{"formula": "ZnMgSiO4", "sg": "Cmc21, No. 36", "xc": "SevenNet-0+D3(BJ) (machine-learned potential)", "formation energy [eV/atom]": -2.3}